| Formula | Symmetry | Case | Functional | Remark | Result |
|---|---|---|---|---|---|
| Ni2GeSi | Pmn21 | - | PBE | - | density of states within about 0.2 eV of the Fermi level 0.276 states/eV per atom |
| Si2CGe | P3m1 | - | LDA | - | density of states within about 0.2 eV of the Fermi level 0.238 states/eV per atom |
| Heusler MnNi2Sb | Fm-3m | - | r²SCAN+rVV10 | - | density of states within about 0.2 eV of the Fermi level 0.482 states/eV per atom; mean Fermi velocity 4.982 10⁵ m/s; spin polarisation near the Fermi level -14.81 %; largest spin moment on one atom 3.843 μB |
| SnSi2Ge3 | P3m1 | - | PBEsol | - | density of states within about 0.2 eV of the Fermi level 0.058 states/eV per atom; shear modulus (Hill average) 43.30 GPa; Young's modulus (Hill average) 107.3 GPa; elastic constant C11 129.3 GPa; elastic constant C12 40.47 GPa; elastic constant C13 33.07 GPa |
| Au2Al | - | slab model of the (110) surface, about 9 Å thick, with hafnium in place of the outermost aluminum | PBEsol | - | density of states within about 0.2 eV of the Fermi level 0.433 states/eV per atom |
| LiCo2GaO4 | C2/m | (010) surface, 4.2 Å film | r²SCAN+rVV10 | - | density of states within about 0.2 eV of the Fermi level 1.047 states/eV per atom |
| hcp Ag | P63/mmc | (10-10) surface, 12.4 Å film | r²SCAN | doubtful | density of states within about 0.2 eV of the Fermi level 0.281 states/eV per atom |
| TiPdGe | P-62m | (10-10) slab, 18.9 Å thick film | r²SCAN | - | density of states within about 0.2 eV of the Fermi level 0.439 states/eV per atom |
| NbW2 | Cmmm | (010) slab, 9.1 Å thick film | RPBE | - | density of states within about 0.2 eV of the Fermi level 0.780 states/eV per atom |
| TaW | - | slab model of the (010) surface, slab thickness ca. 12 Å, Miller indices {110} referred to the underlying cubic lattice | LDA | - | density of states within about 0.2 eV of the Fermi level 0.828 states/eV per atom |
| Mg3Au | P63/mmc | (0001) surface, 12.9 Å film | LDA+SOC | - | density of states within about 0.2 eV of the Fermi level 0.352 states/eV per atom |
| NbWO4 | I-4m2 | (100) surface, 8.0 Å film | optB86b-vdW | - | density of states within about 0.2 eV of the Fermi level 0.256 states/eV per atom |